Simulation summary

Formula, Symmetry, Theory, a-axis lattice constant [angstrom], b-axis lattice constant [angstrom], Unit-cell edge length c [angstrom], Crystallographic density Dx [g/cm3], Mean NN distance [angstrom], "∠(a, c) of the conventional cell [deg]"
Y2HfGeO7, Cm, PBEsol, 6.871, 9.252, 5.287, 5.448, 1.918, 101.2